Simulation summary

Within r2SCAN meta-GGA, the (101) surface plane of V2CrO7 [I-4m2] (remark: perhaps lowered by a distortion) is found to have a γ_surf of 0.26 J m⁻². The (10-16) surface plane of Bi2ZrY2Se [P6_3/mmc] was studied in r2SCAN meta-GGA, where its γ_surf equals 0.91 J m⁻². Within r2SCAN+D4, the (101) surface plane of YSbSe [P4/nmm] is found to have a γ_surf of 0.67 J m⁻². Within r2SCAN+U, the (110) surface of SrMn3O4 [P-43m] is found to have a γ_surf of 0.72 J m⁻². The (20-21) surface plane of ordered ZrSb0.5P0.5 [P6_3/mmc] was studied in r2SCAN meta-GGA, where its γ_surf equals 1.42 J m⁻². Within r2SCAN meta-GGA, the (100) surface plane of PdRh3Fe4 [P4/mmm] is found to have a γ_surf of 2.15 J m⁻². The (010) surface plane of TiHfLa3LiO9 [P2_1/c] was studied in r2SCAN meta-GGA, where its γ_surf equals 1.21 J m⁻². Within r2SCAN+rVV10, the (11-20) surface plane of CuLiTe [P6_3mc] is found to have a γ_surf of 0.62 J m⁻².